Calculated properties

Cd3Zr2 (I4/mmm, No. 139) was studied in r2SCAN meta-GGA, where its volume equals 22 Å³/atom. Within r2SCAN meta-GGA, Ni4GeSi3 (P21/m) is found to have a width of the hyperbolic range of photon energy of 0.00 eV, a chroma C* of 5, a lightness L* of 77.4, a redness a* of -2, a yellowness b* of 5 and a least plasma energy over polarisations of 4.69 eV. MnO6SrTe (P312, No. 149) was studied in r²SCAN+U, where its formation energy equals -2.1 eV/atom. Within HSE06 with spin-orbit coupling, In5Sb3SnTe (P1, No. 1) is found to have a band gap with spin-orbit coupling in HSE06 of 0.00 eV. the B20 CoSi (100) surface (P213, No. 198) (spin polarization neglected) was studied in r2SCAN meta-GGA, where its work function equals 4.6 eV. Measurements on CoSi (P213) find a work function of 4.87 eV (polycrystal). CoKO2 (P4/nmm, No. 129) was studied in r2SCAN meta-GGA, where its shear modulus equals 23 GPa and its Young's modulus equals 62 GPa. Within r²SCAN+rVV10, F2IO2Rb (Pca21, No. 29) is found to have a bulk modulus of 26 GPa. Within r2SCAN meta-GGA, Co3MoTi4 (P4/mmm, No. 123) is found to have a density of 6.90 g/cm³, an energy above competing phases of 30 meV/atom, a cohesive energy of 5.12 eV/atom and a states at Fermi level of 0.66 per eV per atom.